Simulation summary

orthorhombic MgCaTe$_{2}$ in Pnma, no. 62 was studied in r2SCAN+rVV10, where its elastic shear modulus equals 26 GPa and its Young's modulus of elasticity equals 65 GPa.

Within r2SCAN+rVV10, monoclinic Ba$_{8}$K$_{4}$SbAs$_{3}$O$_{4}$ in Pm, no. 6 is found to have an elastic shear modulus of 22 GPa and a Young's modulus of elasticity of 54 GPa.

Within r2SCAN+rVV10, NaAcTeSe in R3m is found to have an elastic shear modulus of 18 GPa and a Young's modulus of elasticity of 45 GPa.

Within r2SCAN meta-GGA, Hf4Fe4Ge7 in I4/mmm is found to have an elastic shear modulus of 90 GPa and a Young's modulus of elasticity of 223 GPa.